Computed values

When FeLiO$_6$Ti$_2$ [#146] is calculated with r2SCAN+rVV10 (remark: not the ground state), the energy of formation is -2.8 eV/atom.
We ran r2SCAN+D3(BJ)+SOC on Bi$_3$Cd$_3$GaIn$_2$S$_3$ [#8] (remark: doubtful: it includes the strain energy of another functional's geometry) and found that its energy of formation is -0.4 eV/atom.
We ran PBEsol on Cd$_5$S$_4$Se [#82] and found that its energy of formation is -0.6 eV/atom.
When SiSnTe$_3$ [#162] is calculated with BEEF-vdW, the energy of formation is -0.2 eV/atom.
When O$_4$SSb$_4$Te [#65] is calculated with HSE06, the energy of formation is -0.7 eV/atom.
We ran PBEsol on Ga$_2$MgSe$_4$ [#111] and found that its energy of formation is -0.7 eV/atom.
We ran r²SCAN on NaRbS$_4$Sb$_2$ [#5] and found that its energy of formation is -0.8 eV/atom.
We ran PBEsol on Cs$_3$S$_4$Ta [#217] and found that its energy of formation is -1.3 eV/atom.